Simulation summary

| crystal | symmetry | system | method | remark | result |
|---|---|---|---|---|---|
| α-Al2O3 | R-3c | zinc–hydrogen defect pair (Zn_Al–H_i), μ_tot(q = 0) = 0 μB, μ_tot(q = -1) = 1 μB, q = 0 in a metastable atomic configuration | HISS | one charge is never the lowest (negative U); from an extrapolated curve; such values missed their lab check | E_rel (q = -1, from the q = 0 geometry) 4.19 eV |
| non-crystalline In-Ga oxide of metal composition In:Ga = 3:1 | - | In atom (neighbours O at 2.07, 2.12, 2.25, 2.25 and 2.35 Å; nearest metal Ga at 3.24 Å; 3.9 Å from the defect) at an O vacancy (charge +2; the missing O was bonded to 2 In and 1 Ga; nearest metals Ga at 2.0 Å, In at 2.5 Å, In at 3.0 Å, In at 3.2 Å and Ga at 3.4 Å) | LAK on r2SCAN geometries | such values missed their lab check, which had only other elements; a learned potential made the glass; includes a lasting rearrangement of the glass | ¹¹⁵In nuclear quadrupole coupling constant (C_Q) -225 MHz; asymmetry η_Q of the quadrupole coupling tensor 0.40 |
| Sn_4 adsorbed on C54-phase TiSi2(001), clean surface | - | lowest total energy among the structures sampled, no cluster-surface reaction | GGA-PBEsol | the same calculation in r2SCAN+rVV10 missed its lab check; a cluster changed between flat and heaped in this method; the thin slab distorts; the surface is metastable, as it has a lower form | energy released per atom when isolated adatoms aggregate into the cluster (positive if exothermic) -0.07 eV; ΔE of fission into supported clusters of size 2 and 2 -0.19 eV |
| monoclinic HfO2 | P21/c | Sn on Hf's site next to Y on Hf's site, in its lowest form at each charge | r²SCAN | the supercell may bias an open shell's anisotropy; not checked against measurements | slope of the defect formation energy versus biaxial strain in the (001) plane (tensile positive) for charge state 0 -101 meV/%; strain derivative of the defect formation energy under uniaxial tension along [100], charge state 0 -31 meV/% |
| amorphous In-Ga-Zn oxide (In:Ga:Zn = 2:3:1) | - | O atom (neighbours Ga at 1.93 Å (which has 5 O), Zn at 1.98 Å (4 O), In at 2.14 Å (6 O); 3.54 Å from the defect) at an O vacancy with one H 2.0 Å away (charge -1; as H on metal; the missing O was bonded to 1 In and 2 Ga; the metals nearest to the vacant site are In at 1.5 Å, Ga at 2.0 Å, Ga at 2.6 Å, Zn at 3.3 Å and Ga at 3.4 Å) | r2SCAN ΔSCF | not checked against measurements; a learned potential made the glass; it may ionize in a larger cell; metals trap two of the electrons, and in HSE06 such forms are almost never as stable as charge +1; without the cell's charged background, about 0.2 eV higher per unit of positive charge | O 1s binding energy relative to the average for oxygen in the defect-free film -0.22 eV |
| SiCl4 adsorbed on Si-terminated TaSi2(10-12) precovered with 6.5 I per nm² | - | 1.53 nm² of surface per periodic cell | rev-vdW-DF2 | the surface itself rearranges; an adsorbed state may be short-lived; the search may have missed a lower arrangement of the layer | q_Bader(ads) -0.03 e; change in work function due to adsorption -0.07 eV; highest harmonic wavenumber of the adsorbate 594 cm-1 |
| dimerized Si(100) slab (2×1 reconstruction, one terminal H per dimer atom) | - | band of the C-H stretch of CH2 bonded to C and N (the 4th highest in wavenumber of 4 such; one mode per cell) at the reacting site after the step Si-H* + Hf(NEt2)4 → Si-Hf(NEt2)3* + HNEt2, cell covering 1.2 square nanometres | rev-vdW-DF2 | not checked against measurements; the product may have lower forms | integrated IR absorption intensity per cell, polarised along the surface normal 3.0 km/mol |
| SiO2(101) (α-cristobalite, 4.9 single silanols/nm²) | - | reaction O-AlCl2* + H2O2 → O-AlCl(OOH)* + HCl (co-reactant's ligand exchange; following O-H* + AlCl3 → O-AlCl2* + HCl; the grafted Al is bonded to one O and one OH of the surface), calculated in a cell of 1.63 square nanometers | transition-state theory on rev-vdW-DF2//r2SCAN+rVV10 | r2SCAN+rVV10 missed its lab check on barriers; a higher saddle may lie on the way | base-10 log of the elementary-step rate constant, in s⁻¹, from the adsorbed initial state at 400 °C 3.8 |
| rhombohedral LaAlO3 | R-3c | hydrogen in an interstitial position, charge -1, Ci symmetry, local vibrational mode: the highest of 3 | RPBE at r2SCAN's lattice | - | harmonic wavenumber for a supercell of 80 lattice sites with single-k-point sampling 2047 cm-1 |
| amorphous multicomponent oxide with In, Ga and Zn cations in a mole ratio of 3:1:1 | - | In atom (neighbours O at 2.11, 2.14, 2.15, 2.17 and 2.21 Å; nearest metal In at 3.14 Å; 5.03 Å from the defect) at an O vacancy holding one H (charge 0; as H on metal; the missing O was bonded to 1 In and 3 Zn; nearest metals Zn at 2.0 Å, Zn at 2.0 Å, In at 2.2 Å, Zn at 2.8 Å and In at 3.0 Å) | LAK on r2SCAN geometries | not checked against measurements; a learned potential made the glass; it may ionize in a larger cell; the isotropic part lacks core polarization; this form is never the stable one in HSE06 | ¹¹⁵In hyperfine tensor average (A_xx + A_yy + A_zz)/3 105 MHz; ¹¹⁵In hyperfine coupling tensor principal component (smallest in magnitude) 102 MHz; ¹¹⁵In A-tensor principal value (middle by absolute value) 102 MHz; A_max(¹¹⁵In) (hyperfine principal value of largest magnitude) 112 MHz |
| HfSiO4 | I41/amd | phosphorus–titanium defect pair (P_Si–Ti_Hf), charge -2, spin 1/2, about C1 symmetry, nucleus: P with 3 O at 1.56 to 1.59 Å and 1 Si at 2.30 Å, part of the defect, 2.95 Å from the atom with the most spin | DD-PBE0 on HSE06 geometries | the isotropic part lacks core polarization | isotropic ³¹P hyperfine coupling constant 0.81 MHz; ³¹P anisotropic hyperfine coupling constant b (A∥ = a + 2b) 1.07 MHz |
| monoclinic ZrO2 | P21/c | technetium substitutional on zirconium, charge +3, atom: Zr with 7 O at 2.04 to 2.34 Å, 4.0 Å from the defect | PBEsol ΔSCF on r2SCAN geometries | such values missed their lab check, which had only other elements | ΔE_B(Zr 3d) relative to the perfect crystal 0.67 eV |
| InGaZnO4 | P2/m | hafnium–tungsten defect pair (Hf_In–W_In), cation-ordered, two In sites, one 6-fold O-coordinated at a mean 2.19 Å, the other 6-fold O-coordinated at a mean 2.19 Å, total moment 1 μB (charge +3) and 2 μB (charge +2), metastable at charge +3 | r²SCAN | the pair isn't bound at some charges; such barriers missed their lab check, and real ones can be far lower | classical hole capture barrier at charge +2 from the configuration coordinate diagram 0.13 eV |
| nonpolar orthorhombic Pbcn polymorph of Hf0.5Zr0.5O2 at cation fractions of 6.25% Sc and 3.12% W | - | fully relaxed, single Zr15Hf14Sc2WO64 SQS | r2SCAN+rVV10 | - | effective coordination number around W 5.6; mean bond distance of W to its bonded neighbours 1.911 Å; effective coordination number around O 2.8; mean bond distance of O to its bonded neighbours 2.076 Å |
| amorphous multicomponent oxide with In, Ga and Zn cations in a mole ratio of 2:1:3 | - | O atom (neighbours Ga at 1.84 Å (which has 4 O), In at 2.13 Å (5 O), In at 2.15 Å (5 O); 2.36 Å from the defect) at an O vacancy (charge 0; the missing O was bonded to 1 In, 1 Ga and 2 Zn; nearest metals Zn at 1.6 Å, Zn at 1.6 Å, In at 2.0 Å, Ga at 2.3 Å and Zn at 3.3 Å) | r2SCAN with a full core hole | such values missed their lab check; a learned potential made the glass | O K-edge XAS onset shift vs. the same atom in the defect-free structure -0.29 eV; O K-edge absorption centroid shift relative to the same atom without the defect -0.27 eV |
| adsorbate-free Pd(111) | - | Ti atom (in C6H18N3Ti; bonded to 3 N, and to 3 Pd of the surface) of the adsorbed product of the step Ti(NMe2)4 → Ti(NMe2)3* + NMe2*, surface coverage 0.95 nm⁻² | RPBE ΔSCF on r2SCAN+rVV10 geometries | not checked against measurements; the product may have lower forms; less sure for a transition metal in a compound | core-level Ti 2p3/2 binding-energy shift (relative to Ti bonded to 4 N in gaseous Ti(NMe2)4, after adding the adsorbate-free surface's work function) -0.36 eV |